First-principles data

bare Cu(111) slab, surface Cu atom (bonded to 9 Cu, and to Ge of the adsorbate; level with the adsorbate-free surface's top heavy atom; one of 3 alike) beside reacted GeCl2 (split into Ge (on Cu) and 2 × Cl (on Cu)), areal coverage of 1.14 per square nanometer | r2SCAN ΔSCF on r2SCAN+rVV10 geometries (remark: its lab check passed, but had no case like this; other products may be lower) | Cu 2p3/2 binding energy (referenced to the Fermi level, calibrated to one measured line) 932.94 eV | copper 2p3/2 core-electron binding energy shift (ΔCEBE) from the same level in the substrate 0.14 eV | Cu 2p3/2 CLS in the initial-state approximation, relative to the substrate peak 0.24 eV | final-state component of the Cu 2p3/2 CLS (referenced to the substrate line) -0.10 eV